Computed values

[PBE0] CdHgZn2Se4 in Pm, neutral missing Se atom (next to 2 Cd, 1 Hg and 1 Zn), supercell size: 32 atoms: calculated maximum bandgap in the neighbourhood of the Fermi energy = 2.562 eV, calculated HOMO-LUMO gap = 2.562 eV
[r²SCAN+rVV10] WTiC2 in P31m, Ta substituting for Ti (3-fold site), 1 in 9: energy of substitution = 0.05 eV
[rev-vdW-DF2] 2H-TaS2, sheet, 4 ML (remark: doubtful: the average over energy may be far from the value at the Fermi level itself, and can even change the other way): average DOS within approximately ±0.2 eV of the Fermi level = 0.791 states/eV per atom
[mBEEF] Mg2AgGaSe4(100) surface in I-42m, slab thickness = 14.9 Å: calculated lowest direct band-gap energy E_dir = 1.589 eV